crystal & space group & system & theory & remark & result \\
\hline
AlInPBi & #25 & - & r2SCAN+SOC & - & formation energy -0.18 eV per atom \\
Nb2Ag & I4/mmm & - & LDA & doubtful & mean Fermi velocity 5.004 10⁵ m/s \\
ordered Si0.5Ge0.5 & #166 & (11-20)-plane biaxial strain: +2% & HSE06 & - & calculated smallest direct gap 1.241 eV \\
Ga4B3Sb7 & #160 & - & PBEsol & without LO-TO splitting & highest zone-center phonon 550 cm⁻¹ \\
CaRu2Sb2 & I4/mmm & on the lattice of LaRu2Sb2 & MS-PBEl & - & calculated band gap 0.00 eV \\
TaW & Cmme & - & LDA & - & density of states within about 0.2 eV of the Fermi level 0.685 states/eV per atom; mean Fermi velocity 5.932 10⁵ m/s \\
SnCuAu2 & #6 & - & HSE06 & - & density of states within about 0.2 eV of the Fermi level 0.271 states/eV per atom \\
NiFe2V & #166 & in the MnFe2Ni lattice & MACE-MPA-0 (machine-learned potential) & without LO-TO splitting & highest zone-center phonon 298 cm⁻¹ \\
Mg3CdS2Te2 & #6 & (001)-plane biaxial strain: +0.75% & PBEsol & without LO-TO splitting & highest zone-center phonon 343 cm⁻¹ \\
YPd & Cmcm & - & r2SCAN+SOC & - & density of states within about 0.2 eV of the Fermi level 0.644 states/eV per atom; mean Fermi velocity 4.789 10⁵ m/s \\
Al2InNP2 & #44 & at 4 GPa & MN15 & - & calculated smallest direct gap 3.339 eV \\
Ga3Al3Ru2Mn4 & #139 & - & LDA (VWN) & - & magnetic moment 0.77 μB per atom \\
Y2Fe2CSi2 & C2/m & - & mBEEF & - & density of states within about 0.2 eV of the Fermi level 0.431 states/eV per atom \\
Al3GaP2Sb2 & #160 & [11-20]–[1-100] shear strain: +2.4% & GAM & doubtful: the gap is so narrow that the bands may be crossed or inverted & calculated smallest direct gap 0.032 eV \\
MgCd5S6 & Cm & -2.4% biaxial strain in the (010) plane & PET-MAD-S 1.6+D3(BJ) (machine-learned potential) & - & energy relative to the unstrained cell 7.138 meV/atom; mean in-plane stress, positive in tension -1.917 GPa \\
HfTe4 & #124 & - & BEEF-vdW & - & density of states within about 0.2 eV of the Fermi level 0.225 states/eV per atom \\